We ran ωB97M-V/SMD//B3LYP-D4 with 12 explicit outer waters on Mn(NO3)(H2O)5²⁺ (aq) (octahedral, quintet, ligand bound by 1 O; ligand, in any protonation state: nitrate) and found that its total intrinsic atomic orbital (IAO) charge on the outer waters is 0.83 e. When [Hf(C5H9NO2)(OH)4(H2O)]⁰(aq) (octahedral, singlet, ligand bound by 1 carboxyl O, protonated at amine N; ligand, in any protonation state: L-prolinate) is calculated with ωB97M-V/SMD//B3LYP-D4 with 12 explicit outer waters, the total intrinsic atomic orbital (IAO) charge on the outer waters is -0.12 e. When [NbO(H2PO4)2(OH)(H2O)2]⁰(aq) (octahedral, singlet, ligand bound by 2 phosphoryl O, protonated at phosphoryl O ×4; ligand, in any protonation state: phosphate) is calculated with ωB97M-V/SMD//B3LYP-D4 with 12 explicit outer waters, the total intrinsic atomic orbital (IAO) charge on the outer waters is 0.40 e. When the aqueous species Rh(C3H4N2)(H2O)5³⁺ (octahedral, singlet, ligand bound by 1 ring N, protonated at ring N; ligand, in any protonation state: pyrazole) is calculated with ωB97M-V/SMD//B3LYP-D4 with 12 explicit outer waters, the total intrinsic atomic orbital (IAO) charge on the outer waters is 0.91 e.